1. otherwise H-terminated Si(001)-2×1, gain peak (mostly the Si-H stretch of SiH bonded to Ge and two Si) in the infrared difference spectrum (after less before, reacting groups only, field normal to the surface, 20 cm-1 line width) of the step GeH4(g) → GeH3* + H* (at the two atoms of one dimer (bare Si and bare Ge)), 2.4 nm² cell: r²SCAN+rVV10 (remark: not checked against measurements; this method's intensities are noisy on Si and Ge, and weak ones by twofold or more; the product may have lower forms) ΔIIR gained per cell (equal-height single line) 24 km/mol
2. a-SiO2 with 4.1 surface OH sites per nm², gain peak (mostly the antisymmetric Si-O stretch of O bonded to two Si) in the infrared difference spectrum (after less before, reacting groups only, field normal to the surface, 20 cm-1 line width) of the step O-H* + SiMe3Cl → O-SiMe2Cl* + CH4, 1.5 nm² cell: r²SCAN+rVV10 (remark: not checked against measurements; one small patch, and a learned potential made the glass; the product may have lower forms) ΔIIR gained per cell (equal-height single line) 220 km/mol